DFT results

1. wurtzite AlN alloyed with Sc at 16.7% of the cation sites, (0001) film at -1% biaxial strain, one quasi-random Al40Sc8N48 cell, uniform polarization reversal through the layered hexagonal structure: r²SCAN+rVV10 ferroelectric polarization P_s along c, half of the total reversal 2P_s 129.0 μC/cm2, mean anion travel with respect to the cation sublattice 1.177 Å, path-averaged Z* per anion -2.96 e
2. wurtzite AlN alloyed with B at 4.17% of the cation sites, (0001) film at -1% biaxial strain, one quasi-random Al46B2N48 cell, uniform polarization reversal through the layered hexagonal structure: r2SCAN ferroelectric polarization P_s along c, half of the total reversal 2P_s 141.6 μC/cm2
3. wurtzite-type GaN with scandium on 16.7% of the cation sites, filling adjoining basal planes sequentially, stress-free, Ga40Sc8N48 cell, uniform polarization reversal through the layered hexagonal structure: PBEsol ferroelectric polarization P_s along c, half of the total reversal 2P_s 127.4 μC/cm2